Calculated properties

[HISS] an O vacancy with added H and F near the interface of amorphous SiO2 on amorphous InGaZnO4, 3.3 Å into the amorphous InGaZnO4 from interface 1 (remark: one site in one model; includes a wider rearrangement of the stack; not checked against measurements): binding energy (positive if bound) relative to a free H atom and a free F atom (Fermi level at the CBM of amorphous InGaZnO4) = 7.38 eV